Computed values

With RPBE, we obtain for a (11-20)-oriented surface of LiNbO3-type LiUO3 an energy of nitrogen adsorption with the revised Perdew–Burke–Ernzerhof (RPBE) functional of 2.67 eV. Calculations on the (10-14) surface of UHfC2 (R-3m) with RPBE yield an energy of nitrogen adsorption with the revised Perdew–Burke–Ernzerhof (RPBE) functional of -1.25 eV. With RPBE, we obtain for a (10-12)-oriented surface of trigonal Sc2Co3Ga (P-3m1, No. 164) an energy of nitrogen adsorption with the revised Perdew–Burke–Ernzerhof (RPBE) functional of -1.56 eV. Calculations on Sc3SiS2 (Immm) with RPBE (remark: −0.29 eV on another face) yield an energy of nitrogen adsorption with the revised Perdew–Burke–Ernzerhof (RPBE) functional of -0.66 eV. Calculations on Sm2HfN3 (P21/m) with RPBE (remark: +0.45 eV on another face) yield an energy of nitrogen adsorption with the revised Perdew–Burke–Ernzerhof (RPBE) functional of 0.09 eV. With RPBE, we obtain for a (010)-oriented surface of orthorhombic Al2BiSb (Pmc21, No. 26) an energy of nitrogen adsorption with the revised Perdew–Burke–Ernzerhof (RPBE) functional of 0.96 eV. With RPBE, we obtain for a (100)-oriented surface of monoclinic La2Rh2Al (C2/c, No. 15) an energy of nitrogen adsorption with the revised Perdew–Burke–Ernzerhof (RPBE) functional of -1.12 eV. With RPBE, we obtain for a (11-20)-oriented surface of rhombohedral Sc3Co4Sn (R-3m, No. 166) an energy of nitrogen adsorption with the revised Perdew–Burke–Ernzerhof (RPBE) functional of -2.13 eV. With RPBE, we obtain for a (01-12)-oriented surface of rhombohedral YScSe2 (R3m, No. 160) an energy of nitrogen adsorption with the revised Perdew–Burke–Ernzerhof (RPBE) functional of -1.16 eV. Calculations on orthorhombic PrOs2 (Ama2, No. 40) with RPBE (remark: −1.41 eV on another face) yield an energy of nitrogen adsorption with the revised Perdew–Burke–Ernzerhof (RPBE) functional of -1.04 eV. With RPBE, we obtain for a (120)-oriented surface of orthorhombic TiMoCo2Si2 (Pmn21, No. 31) an energy of nitrogen adsorption with the revised Perdew–Burke–Ernzerhof (RPBE) functional of -0.81 eV. With RPBE, we obtain for the (111) surface of La2CoCuGe2N2 (P-4m2) an energy of nitrogen adsorption with the revised Perdew–Burke–Ernzerhof (RPBE) functional of 0.11 eV. With RPBE, we obtain for BaRu2Si (Cmcm) (remark: −0.74 eV on another face) an energy of nitrogen adsorption with the revised Perdew–Burke–Ernzerhof (RPBE) functional of -1.59 eV. With RPBE, we obtain for a (100)-oriented surface of tetragonal La16RuBi11Te4 (I4/mmm, No. 139) an energy of nitrogen adsorption with the revised Perdew–Burke–Ernzerhof (RPBE) functional of -1.17 eV. With RPBE, we obtain for a (10-1)-oriented surface of monoclinic Ba2ZnGa (P21/m, No. 11) an energy of nitrogen adsorption with the revised Perdew–Burke–Ernzerhof (RPBE) functional of -0.75 eV. Calculations on a (010)-oriented surface of orthorhombic CaCoSi2 (Pbcm, No. 57) with RPBE yield an energy of nitrogen adsorption with the revised Perdew–Burke–Ernzerhof (RPBE) functional of -1.10 eV. With RPBE, we obtain for tetragonal ordered In0.5Al0.5Bi (I-42d, No. 122) (remark: relaxed again to a volume 9% larger than its try's) an energy of nitrogen adsorption with the revised Perdew–Burke–Ernzerhof (RPBE) functional of 0.83 eV. With RPBE, we obtain for cubic Laves phase YRh2 (remark: −0.34 eV and −0.26 eV on other faces) an energy of nitrogen adsorption with the revised Perdew–Burke–Ernzerhof (RPBE) functional of -0.65 eV. Calculations on a (100)-oriented surface of orthorhombic MnCo2Ir5 (Amm2, No. 38) (slab: large) with RPBE yield an energy of nitrogen adsorption with the revised Perdew–Burke–Ernzerhof (RPBE) functional of -0.69 eV, an energy of oxygen adsorption with the revised Perdew–Burke–Ernzerhof (RPBE) functional of 0.37 eV and a RPBE adsorption energy difference E_ads(N) − E_ads(O) of -1.06 eV. Calculations on a (001)-oriented surface of tetragonal Ba4Zn2O (P4/mmm, No. 123) with RPBE yield an energy of nitrogen adsorption with the revised Perdew–Burke–Ernzerhof (RPBE) functional of -0.58 eV. Calculations on a (10-1)-oriented surface of monoclinic Ba12Ni2Bi5Te (Pm, No. 6) with RPBE (remark: relaxed again to a volume 8% larger than its try's) yield an energy of nitrogen adsorption with the revised Perdew–Burke–Ernzerhof (RPBE) functional of -0.87 eV. With RPBE, we obtain for a (10-14)-oriented surface of rhombohedral YHfN2 (R-3m, No. 166) an energy of nitrogen adsorption with the revised Perdew–Burke–Ernzerhof (RPBE) functional of 0.92 eV. With RPBE, we obtain for a (001)-oriented surface of monoclinic MnCo2Ir7 (Pm, No. 6) (slab: large) an energy of nitrogen adsorption with the revised Perdew–Burke–Ernzerhof (RPBE) functional of -0.02 eV, an energy of oxygen adsorption with the revised Perdew–Burke–Ernzerhof (RPBE) functional of 0.89 eV and a RPBE adsorption energy difference E_ads(N) − E_ads(O) of -0.91 eV. Calculations on a (01-15)-oriented surface of rhombohedral Y2Mg2Si2Te (R-3m, No. 166) with RPBE yield an energy of nitrogen adsorption with the revised Perdew–Burke–Ernzerhof (RPBE) functional of -0.12 eV. Calculations on a (001)-oriented surface of orthorhombic Ni7AlP (Pmmm, No. 47) with RPBE (remark: relaxed again to a volume 10% larger than its try's) yield an energy of nitrogen adsorption with the revised Perdew–Burke–Ernzerhof (RPBE) functional of -0.45 eV. Calculations on tetragonal Al2BiAs (I-42d, No. 122) with RPBE yield an energy of nitrogen adsorption with the revised Perdew–Burke–Ernzerhof (RPBE) functional of 0.83 eV. With RPBE, we obtain for a (103)-oriented surface of tetragonal Re2Fe (I4/mmm, No. 139) an energy of nitrogen adsorption with the revised Perdew–Burke–Ernzerhof (RPBE) functional of -1.54 eV. Calculations on a (0001)-oriented surface of hexagonal HfAl12 (P63/m, No. 176) with RPBE yield an energy of nitrogen adsorption with the revised Perdew–Burke–Ernzerhof (RPBE) functional of -1.10 eV.